Within r2SCAN+SOC, the (11-20) surface of TiIrGe (P-6m2) (8.5 Å film) (remark: doubtful: it includes the strain energy of another functional's geometry) is found to have a surface energy γ of 2.10 J/m².

The (100) surface plane of AsCsF4 (C2) (thickness t = 15.2 Å) was studied in HSEsol+SOC (remark: doubtful: it includes the strain energy of another functional's geometry), where its surface energy γ equals 0.07 J/m².

The (100) surface plane of AlCo2Ta2 (P4/mbm) (thickness t = 13.6 Å) was studied in r2SCAN+rVV10 (remark: doubtful: it includes the strain energy of another functional's geometry), where its surface energy γ equals 3.12 J/m².

The (10-10) surface of Ti3Co2Ga3 (P-62m) (22.8 Å film) was studied in DFT-r2SCAN, where its surface energy γ equals 2.48 J/m².

Within DFT-r2SCAN, the (0001) surface plane of Al2Ga2Rh3 (R-3m) (thickness t = 20.2 Å) is found to have a surface energy γ of 1.28 J/m².

The (100) surface plane of Hf4MgN5 (I4/m) (thickness t = 10.6 Å) was studied in DFT-r2SCAN, where its surface energy γ equals 2.30 J/m².

Within DFT-PBEsol, the (11-20) surface plane of BeHgS2 (R3m) (thickness t = 5.6 Å) is found to have a surface energy γ of 0.27 J/m².

The (010) surface plane of Li2NiO3 (C2/m) (thickness t = 12.6 Å) was studied in DFT-PBEsol, where its surface energy γ equals 2.45 J/m².

The (100) surface plane of PdPt2Ti2 (P4/mbm) (thickness t = 10.9 Å) was studied in DFT-HSE06 (remark: doubtful: it includes the strain energy of another functional's geometry), where its surface energy γ equals 2.37 J/m².

Within DFT-r2SCAN, the (001) surface plane of marcasite-type NiSe2 (thickness t = 9.1 Å) is found to have a surface energy γ of 0.52 J/m².

The (110) surface plane of Pt4Sc5Zn (P4/mmm) (thickness t = 9.4 Å) was studied in r2SCAN+rVV10, where its surface energy γ equals 1.55 J/m².

Within DFT-r2SCAN, the (10-10) surface of Zr3Ir2RhGa3 (P-62m) (12.4 Å film) is found to have a surface energy γ of 2.19 J/m².